mBJ run on coesite (SiO₂), +1% biaxial strain in the (100) plane finished: electron effective mass = 0.53 electron masses; vs expt.: SiO2 (amorphous): electron mass = 0.5 m_e (film, tunnelling effective mass, thermally grown thin oxide, Fowler-Nordheim tunnelling)
DFT-PBEsol run on IrAuS4 (P2/m), +0.75% biaxial strain in the (001) plane finished: electron effective mass = 0.41 electron masses
DFT (r2SCAN) run on ferroelectric LiTaO3 (R3c), +2% uniaxial strain along [1-100] (remark: doubtful) finished: electron effective mass = 0.94 electron masses
HSE06+D3 run on CB₄Cl₆O (R3m), +1.5% shear strain between [11-20] and [0001] (remark: doubtful: two programs disagree under rVV10) finished: electron effective mass = 2.54 electron masses
HSE06+D3(BJ) run on C6H4Br2O2Se (Pc), at 0.5 GPa finished: electron effective mass = 1.10 electron masses
DFT (r2SCAN) run on Sr₁₀N₄SeS₃ (P1) finished: electron effective mass = 0.31 electron masses
DFT (r2SCAN) run on Na₂ZnSiSe₄ (I4̄), at 2 GPa finished: electron effective mass = 0.24 electron masses
hybrid DFT (HSE06) run on LiNa₂VSe₄ (I4̄2m) finished: electron effective mass = 1.26 electron masses
DFT (r2SCAN) run on ordered Ca₀.₈Sr₀.₂Te (R3̄m) finished: electron effective mass = 0.36 electron masses
AM05 run on C6H3Cl2NO2 (P21/m) finished: electron effective mass = 2.58 electron masses
HSE06+D3 run on MgGeO₃ (P2₁/m), +3% uniaxial strain along [010] finished: electron effective mass = 0.39 electron masses
DFT (r2SCAN) run on Na2CdBr4 (Cmmm), -2.25% uniaxial strain along [001] finished: electron effective mass = 0.39 electron masses
HSE06+D3 run on MoCl₆ (P3̄1m), at 1 GPa finished: electron effective mass = 1.06 electron masses
TPSS run on Ti4PdPtNi2Si4 (Pm) finished: electron effective mass = 1.22 electron masses
DFT-PBEsol run on O3-NaScO₂ (R3̄m) finished: electron effective mass = 1.11 electron masses
DFT (r2SCAN) run on Na2Rb2TeSe (Imma) finished: electron effective mass = 0.29 electron masses
BEEF-vdW run on TlAuSe (Cmcm) finished: electron effective mass = 0.35 electron masses
rVV10 run on NiPtO4 (P-3m1), -3% uniaxial strain along [0001], other dimensions held (remark: doubtful: the gap is so narrow that the bands may be inverted) finished: electron effective mass = 1.16 electron masses
DFT-PBEsol run on Cs₄MgCdSn₂ (C2/m) (remark: doubtful: the gap is so narrow that the bands may be inverted) finished: electron effective mass = 0.37 electron masses
DFT-PBEsol run on BaCaPb (P4/nmm) (remark: doubtful: the gap is so narrow that the bands may be inverted) finished: electron effective mass = 0.09 electron masses
DFT-PBEsol run on AgZn₂AlTe₄ (I4̄2m) finished: electron effective mass = 0.09 electron masses
r²SCAN+rVV10 run on Sn₂TeSe₆ (C2/m) finished: electron effective mass = 0.34 electron masses
rVV10 run on C₇H₈N₄S (P2₁), at 1 GPa finished: electron effective mass = 6.09 electron masses
LDA+U run on NiPt3O8 (P-3m1) finished: electron effective mass = 1.40 electron masses
mBJ run on HfSi₂O₆ (C222), at 10 GPa finished: electron effective mass = 1.69 electron masses
mTASK run on Sr₂ScAuO₆ (Fm3̄m) (remark: doubtful) finished: electron effective mass = 0.46 electron masses
DFT-PBEsol run on BaZn₂Si₂O₇ (Cmcm), +1.5% shear strain between [100] and [001] finished: electron effective mass = 0.41 electron masses
DFT (LDA) run on CaPb2SnTe3S (Pm) finished: electron effective mass = 0.33 electron masses
DFT-PBEsol run on CaTiGe₂O₇ (C2) finished: electron effective mass = 2.36 electron masses
HSE06+D3(BJ) run on C₁₈H₁₆N₂O₄ (P1̄) (remark: doubtful) finished: electron effective mass = 2.81 electron masses
rSCAN run on Y₂O₂Te (I4/mmm), +1% biaxial strain in the (110) plane (remark: doubtful) finished: electron effective mass = 1.67 electron masses
r²SCAN+D3(BJ) run on Ga₇AlTe₃Se₅ (P3m1) (remark: doubtful) finished: electron effective mass = 0.53 electron masses